We ran GGA-PBEsol on Ru(0001) with Pt in a quarter of its top layer (remark: the added element's arrangement is assumed) and found that its work function is 5.27 eV.
We ran rev-vdW-DF2 on one In atom on free-standing monolayer 1H-TaS2 with one S vacancy in the upper face (where it lands from above) and found that its Bader charge of In is 0.63 e, its In magnetic moment (Hirshfeld) is 0.00 Bohr magnetons, its net spin moment is 0 Bohr magnetons, its r_min(In–S) is 2.97 Å and its r_min(In–Ta) is 3.73 Å.